compound	functional	remark	thermochemical threshold energy at 0 K [eV]
electron-induced loss of a singly charged bromine cation from gas-phase PtOBr2 leaving neutral PtOBr and 2 free electrons	CCSD(T)//ωB97X-D3(BJ)	not checked against measurements; includes a large, rough spin-orbit shift; a ground state's spin is unsure	13.29